1. CuMn3 (space group P4/nmm, no. 129): r2SCAN meta-GGA shear elastic modulus 52 GPa, Young modulus 131 GPa
2. ZrPbCa2O6 (space group R3, no. 146): r2SCAN meta-GGA shear elastic modulus 54 GPa, Young modulus 141 GPa
3. SnRh3Li2 (space group P-3m1, no. 164): r²SCAN+rVV10 shear elastic modulus 58 GPa, Young modulus 153 GPa
4. AlNb3C2 (space group P-3m1, no. 164): DFT-LDA shear elastic modulus 116 GPa, Young modulus 295 GPa